Computed values

compound; symmetry; system; theory; remark; result
gas-phase WH(O)F3 + AlH3 ligand-exchange product complex before dissociation into WH2(O)F2 and AlH2F; -; in the singlet electronic state; PBE0-D3(BJ)//ωB97X-D3(BJ) (ωB97X-V for some structures); not checked against measurements; relative enthalpy ΔH at 298 K (isolated reactants taken as zero) -231.2 kJ mol⁻¹
4H-silicon carbide; P63mc; Mg_{Si}-S_{C} pair, 4H polytype, charge 0, on the Si site with 4 C at 1.88 to 1.89 Å and the C site with 4 Si at 1.89 Å, atom: Mg with 4 C at 2.03 to 2.60 Å and 1 S at 2.34 Å, part of the defect; r2SCAN ΔSCF; "such values missed their lab check, which had only other elements; the frozen core may make Mg's shifts 10 to 20% too large"; "Mg 2p XPS chemical shift vs. Mg on the Si site (q = -2) 1.17 eV; Mg 2p BE shift due to initial-state effects, relative to the Mg-on-Si defect at q = -2 1.18 eV; final-state component of the Mg 2p CLS (vs. Mg_Si with q = -2) -0.01 eV"
HF attack on an InCl2(H2O)-OIn(OH)2(H2O) cluster representing In2O3 with In–O bond rupture in aqueous medium; -; 3 additional explicit waters, etchant concentration 1 mol/L, via initial coordination of the entering group to the metal; PBE0-D3(BJ)/SMD//B3LYP-D4; "this method missed its lab check; the change with temperature is unreliable; the metal has fewer neighbors than in many solids, so may react far more easily than its film; the metal may hold too few waters; ωB97M-V's barriers on metals are below measured ones; forms with a further bridge, which can be much lower, were left out"; base-10 logarithm of the per-bond Eyring rate in s⁻¹ at 80 °C and an etchant concentration of 1 mol L⁻¹ 8.5
OH-terminated bixbyite Y2O3(111) with a bridging OH density of 3.1 nm⁻²; -; "C atom (in C2H5Zn; bonded to 3 H and C) of the adsorbed product of the step O-H* + ZnEt2 → O-ZnEt* + C2H6, surface coverage 0.52 nm⁻²"; r2SCAN+rVV10; the product may have lower forms; "smallest bonded C–H distance 1.09 Å; maximum C–H bond length 1.10 Å; C–C bond length 1.53 Å; height relative to the topmost heavy atom of the surface before adsorption 2.8 Å"
the reaction SiH2Cl2* → SiHCl2* + H* on Si-terminated NbSi2(10-12) precovered with 3.9 N(CH3)2 per nm²; -; 1.53 nm² cell; RPBE//rev-vdW-DF2; "the surface itself rearranges; the layer rearranges into a higher form than its reference, and a lower one may exist; getting through the layer probably has a higher barrier; it binds differently on the clean surface"; change in apparent activation energy relative to the clean surface, both measured from the gas phase 1.22 eV
otherwise hydrogen-terminated diamond(110); -; reaction H(g) + SiH2Cl* → SiH2* + HCl(g) (abstraction by a radical) at a surface C atom, neighbouring C atom carrying H, lateral cell area 1.07 nm²; transition-state theory on ωB97M-V//r2SCAN+rVV10 with a CCSD(T) cluster correction; r2SCAN+rVV10 missed its lab check on barriers; "common logarithm of the barrier-crossing frequency per free site, in s⁻¹, from the gas at 1 Torr and 700 °C 2.1; common logarithm of the barrier-crossing frequency per free site, in s⁻¹, from the gas at 1 Torr and 900 °C 2.7; common logarithm of the barrier-crossing frequency per free site, in s⁻¹, from the gas at 1 Torr and 1100 °C 3.1"
Sn in hcp Ru at the symmetric tilt grain boundary with boundary plane (20-21) and rotation axis [1-210]; -; solute concentration at the boundary of 1 atom/0.72 nm²; r²SCAN; "not checked against measurements; the host has moments that may be an artifact"; E_seg^FS (substitutional site in bulk Ru → most stable site on either fracture surface, negative = bound) -2.74 eV
gas-phase protolysis Cu(iPr-amd) + HN(CH3)2 → Cu(N(CH3)2) + HiPr-amd; -; HiPr-amd: N,N'-diisopropylacetamidine, iPr-amd: N,N'-diisopropylacetamidinate; ωB97X-D3(BJ); -; "ΔS_r(T = 298 K, P = 1 bar) 16.2 J/(mol K); change in zero-point energy on reaction -0.7 kJ mol⁻¹"
Ca+Hf co-substituted rocksalt Al0.67Sc0.33N (cation-site fractions: 8.33% Ca, 8.33% Hf); -; cell and ions relaxed to zero stress, single Al24Sc16Hf4Ca4N48 SQS cell; r2SCAN+rVV10; not checked against measurements; a lattice parameter 4.337 Å
2H-tungsten diselenide; P63/mmc; Cl_{Se}-V_{Se} pair, 2H polytype, experimental lattice parameters, 0 charge state, C1-symmetric; HSE06; -; interatomic distance d_Cl–W from the defect Cl, averaged over 3 adjacent W atoms 2.413 Å
uncovered (111) face of aluminum; -; "surface Al atom (bonded to 9 Al, and to Ni of the adsorbate; 0.1 Å above the adsorbate-free surface's top heavy atom; one of 3 alike) beside the adsorbed product of the step Ni(CO)4 → Ni(CO)3* + CO*, surface coverage 0.91 nm⁻²"; r2SCAN+rVV10; the product may have lower forms; "d_min(Al–Al) 2.82 Å; longest Al–Al bond 2.89 Å; surface–adsorbate Al–Ni bond length 2.64 Å"
monoclinic hafnium oxide; -; Ti_{Hf}-N_{i} pair, charge 0, spin 1/2, about C1 symmetry, nucleus: Hf with 6 O at 2.03 to 2.25 Å and 1 N at 2.24 Å, 2.24 Å from the atom with the most spin; PBEsol on HSE06 geometries; this charge is never the stable one; atomic spin population (Voronoi partitioning) 0.008 electrons